- β-Si3N4 (0001) facet functionalized with NH2 at 6.0/nm² and NH at 6.0/nm², Ni atom (in C3NiO3; bonded to 3 C, and to N of the surface) of the adsorbed product of the step Ni(CO)4 → Ni(CO)3* + CO, coverage = 0.67/nm2: r2SCAN ΔSCF on r2SCAN+rVV10 geometries (remark: not checked against measurements; the product may have lower forms; less sure for a transition metal in a compound) ΔBE(Ni 2p3/2) vs. gas-phase Ni(CO)4 (reference Ni bonded to 4 C) -3.09 eV, Ni 2p3/2 initial-state shift vs. Ni bound to 4 C in Ni(CO)4(g) -2.24 eV, final-state component ΔE_final of the Ni 2p3/2 shift from Ni bonded to 4 C in Ni(CO)4 gas -0.85 eV
- NiSi(010) (clean surface, Pnma indexing, b = shortest axis), surface Ni atom (bonded to 5 Si, and to Al of the adsorbate; 0.2 Å below the adsorbate-free surface's top heavy atom) beside intact adsorbed AlMe2(OiPr), coverage = 0.44/nm2: RPBE ΔSCF on r2SCAN+rVV10 geometries (remark: its lab check passed, but had no case like this; the thin slab distorts; the surface is metastable, as it has a lower form; at best metastable, as a reacted form is lower) Ni 2p3/2 BE shift from the substrate signal -0.26 eV
- OH-terminated α-cristobalite SiO2(101) bearing 4.9 single Si–OH groups per square nanometer, Ni atom (in C5H5Ni; bonded to 5 C, and to O of the surface) of the adsorbed product of the step O-H* + NiCp2 → O-Ni(C5H5)* + CpH, coverage = 0.61/nm2: r2SCAN ΔSCF on r2SCAN+rVV10 geometries (remark: not checked against measurements; the product may have lower forms; less sure, as electrons probably drifted into a level that the hole pulls down; about the mean of a spin-split line; functionals disagree widely; less sure for a transition metal in a compound) ΔBE(Ni 2p3/2) vs. gas-phase Ni(CO)4 (reference Ni bonded to 4 C) -1.21 eV, final-state component ΔE_final of the Ni 2p3/2 shift from Ni bonded to 4 C in Ni(CO)4 gas -0.46 eV
- adsorbate-free Ni (111) facet, surface Ni atom (bonded to 9 Ni, and to O and C of the adsorbate; 0.1 Å above the adsorbate-free surface's top heavy atom; one of 2 alike) beside reacted Mo(CO)6 (split into C5MoO5 (on Ni) and CO (on Ni)), coverage = 1.20/nm2: RPBE ΔSCF on r2SCAN+rVV10 geometries (remark: its lab check passed, but had no case like this; other products may be lower; about the mean of a spin-split line) Ni 2p3/2 BE shift from the substrate signal -0.23 eV